First-principles data

ωB97M-V/SMD//B3LYP-D4 with no outer waters run on [GeCl₂(OH)₂(H₂O)]⁰(aq), singlet trigonal-bipyramidal complex finished: lowest Ge–Cl Wiberg bond index = 0.71, highest Wiberg bond index (WBI) between Ge and Cl = 0.83, germanium–hydroxo Wiberg bond order (WBO) = 0.77, WBI for the Ge–O_water bond = 0.30